First-principles data

compound  symmetry  system  functional  remark  result
4H-SiC  -  Ni-for-Si substitution, 4H polytype, hexagonal (h) Si site, charge -1, 3 unpaired electrons, no free-carrier scattering, 1e20 defects/cm³  r2SCAN + T-matrix and Boltzmann transport  this method missed its lab check on dopants that give free carriers; leaves out scattering by the defect's spin or reorientation  mean phonon-defect scattering rate from the mass change alone (2 THz) 0.093 ns⁻¹; mean phonon-defect scattering rate from the mass change alone (3 THz) 0.55 ns⁻¹; mean phonon-defect scattering rate from the mass change alone (4 THz) 2.2 ns⁻¹; mean phonon-defect scattering rate from the mass change alone (6 THz) 29 ns⁻¹; mean phonon-defect scattering rate from the mass change alone (8 THz) 110 ns⁻¹; mean phonon-defect scattering rate from the mass change alone (12 THz) 48 ns⁻¹
alpha-Ga₂O₃  R3̄c, #167  As-for-Ga substitution, charge +2, no free-carrier scattering, 1e20 defects/cm³  HSE06 (partly with r2SCAN force constants) + T-matrix and Boltzmann transport  the same calculation in r2SCAN missed its lab check on dopants that give free carriers  mean phonon-defect scattering rate from the mass change alone (1.5 THz) 0.0015 ns⁻¹; mean phonon-defect scattering rate from the mass change alone (2 THz) 0.0054 ns⁻¹; mean phonon-defect scattering rate from the mass change alone (3 THz) 0.044 ns⁻¹; mean phonon-defect scattering rate from the mass change alone (4 THz) 0.33 ns⁻¹; mean phonon-defect scattering rate from the mass change alone (6 THz) 0.51 ns⁻¹; mean phonon-defect scattering rate from the mass change alone (8 THz) 0.65 ns⁻¹